{"compound": "Er4Ni2B5", "space_group": "Pmm2, orthorhombic", "method": "DFT (PBE)", "volume [Å³ per atom]": 15.6}
{"compound": "antifluorite magnesium methanide", "system": "uniaxially strained by -2.4% along [001]", "method": "DFT (LDA)", "volume [Å³ per atom]": 12.5}